[PBEsol on HSE06 geometries] α-aluminium oxide, zinc–vacancy complex (Zn_{Al}–V_{O}), charge +2, spin 1/2, about C1 symmetry, nucleus: O with 4 Al at 1.86 to 1.98 Å, 5.9 Å from the atom with the most spin: Fermi contact hyperfine coupling a_iso of ¹⁷O = -3.37 MHz, anisotropic ¹⁷O hyperfine coupling constant b (A∥ = a + 2b) = -5.70 MHz, nuclear quadrupole coupling constant of ¹⁷O = 2.20 MHz, Voronoi spin population of the atom = 0.035 electrons
[r²SCAN+rVV10//rev-vdW-DF2] CH3CH(CH3)OH on Rh(111) in the presence of preadsorbed Cp (1.9 × 10¹⁴ cm⁻²), 1.57 nm² cell (remark: the same calculation in rev-vdW-DF2 missed its lab check on clean surfaces; the slab's lower magnetic state isn't used; the clean surface's cell may differ in width): adsorption energy penalty vs. the clean surface (positive = weaker binding) = 0.17 eV
[optB86b-vdW on r²SCAN geometries] HfB2 (hafnium diboride) [P6/mmm], osmium dopant on a hafnium site (remark: not checked against measurements; may not be converged with the cell's size): heat of solution of osmium (references: bulk Os and bulk Hf) = 5.25 eV
[rev-vdW-DF2] bare tetragonal SrTiO3(001), TiO2-ended, ordered monolayer of the carboxylic acid C19H38O2 (R-COOH → RCOO* + H*, R = octadecyl, H* on a surface anion), 4.95 molecules per nm², 3 per cell: N_gauche in the tails = 0 per cell, mean number of adsorbate–substrate bonds = 1.33 per molecule, mean bond length between adsorbate O and surface Ti = 2.01 angstrom
[r²SCAN molecular dynamics] Si0.5Ge0.5(100)-(2×1), with one H on each dimer atom, then modified (added O: 19.6 per nm²), recoil ejection of SiO from the surface, kick along the outward normal to the group SiO as a whole with ligands that it shared with its neighbours, which has 2 Si-O, 1 Si-Ge and 1 O-Si bonds to the surface and whose Si lies 4.75 Å below the highest atom, 1.22 nm² cell at 0 K, one trajectory after a recoil of 16.37 eV (remark: may be off, as the trajectory didn't conserve energy well): magnetic moment summed over the atomic spheres of the SiO at 121.59 fs = 0.00 Bohr magnetons, magnetic moment summed over the atomic spheres of the SiO at 154.59 fs = 0.00 Bohr magnetons, magnetic moment summed over the atomic spheres of the SiO at 192.09 fs = 0.00 Bohr magnetons, magnetic moment summed over the atomic spheres of the SiO at 229.59 fs = 0.00 Bohr magnetons, magnetic moment summed over the atomic spheres of the SiO at 265.59 fs = 0.00 Bohr magnetons
[DFT-r2SCAN] InP [F-43m], ordered alloy with C on 1 of 8 In sites, neutral In7CP8 cell of symmetry R3m, in tension along [111], other stresses relaxed (remark: the cell distorts with no load, and only one orientation of that was followed): length of the most stretched In–P bond at 12.5% tensile strain = 2.810 angstrom, length of the most stretched In–P bond at 15% tensile strain = 2.900 angstrom, length of the most stretched In–P bond at 16.7% tensile strain = 2.972 angstrom, length of the most stretched In–P bond at 17.5% tensile strain = 3.023 angstrom, length of the most stretched In–P bond at 18.1% tensile strain = 3.064 angstrom
[DFT-PBEsol] wurtzite AlN with Y on 25% of the cation sites, with the dopants filling adjacent basal planes in turn, stress-free, Al36Y12N48 cell, uniform polarization reversal through the layered hexagonal structure (remark: the same calculation in r2SCAN+rVV10 missed its lab check; real films switch at far lower fields): intrinsic coercive field from the maximum slope of the switching path, forward = 31.2 MV/cm, theoretical intrinsic coercivity from the steepest slope of the polarization-reversal path, backward = 31.3 MV/cm
[DFT-HSE06] hexagonal lanthanum(III) oxide [P-3m1], manganese dopant on a lanthanum site, charge +2, spin 1, about C3v symmetry, nucleus: O with 6 La at 2.46 to 2.86 Å, 5.83 Å from the atom with the most spin, mean of 3 alike: Fermi contact hyperfine coupling a_iso of ¹⁷O = -0.42 MHz, anisotropic ¹⁷O hyperfine coupling constant b (A∥ = a + 2b) = -0.19 MHz, nuclear quadrupole coupling constant of ¹⁷O = 0.76 MHz, asymmetry parameter η = 0.65, Voronoi spin population of the atom = 0.002 electrons, spin-up minus spin-down p occupation in the atom's PAW sphere = 0.001 electrons
[DFT-HSE06] HfSiO4 (hafnium(IV) silicate) [I4_1/amd], silicon–yttrium complex (Si_{Hf}–Y_{Hf}), charge 0, spin 1/2, about Cs symmetry, nucleus: Hf with 8 O at 2.11 to 2.29 Å, 4.64 Å from the atom with the most spin (remark: a lower, rearranged state exists; the isotropic part lacks core polarization): A_iso(¹⁷⁷Hf) = -1.26 MHz, dipolar ¹⁷⁷Hf hyperfine coupling constant T (A∥ = a_iso + 2T) = -0.04 MHz
[r²SCAN ΔSCF on HSE06 geometries] bilayer of a-ZrO2 on top of a-SiO2, O atom (bonded to 1 Si at 1.64 Å and 2 Zr at 2.08 to 2.75 Å; 3.5 Å from the defect's centre; 0.9 Å into the amorphous SiO2 from the interface) at interstitial H (charge +1; 2.0 Å into the amorphous SiO2 from the interface) in a stack (remark: atoms' shifts narrowly missed their lab check; one small model of the interface): change in the same atom's O 1s binding energy on introducing the defect = 0.24 eV
[transition-state theory on HSE06-D3(BJ)//r²SCAN+rVV10] bare bixbyite In2O3(111), ligand transfer O* + POCl3 → O-POCl2* + Cl*, which hands Cl to a top In atom (originally bonded to 5 O), 1.78 nm² cell (remark: not checked against measurements; the ligand ends on another atom): log10(k/s⁻¹) from the start of the reaction path at 150 °C = 8.6, log10(k/s⁻¹) from the start of the reaction path at 250 °C = 9.3, log10(k/s⁻¹) from the start of the reaction path at 350 °C = 9.8
[r²SCAN+rVV10 with HSE06 band edges] tellurobismuthite (dibismuth tritelluride), indium dopant on a bismuth site, in the growth that favours it most, with chemical potentials relative to the elements of -0.53 eV for In and -0.15 eV for Bi (remark: not checked against measurements): E_form at the VBM (q = 0) = 0.20 eV, E_form at the VBM (q = -1) = 1.00 eV, E_form at the VBM (q = -2) = 1.88 eV, formation energy with the Fermi level at midgap = 0.20 eV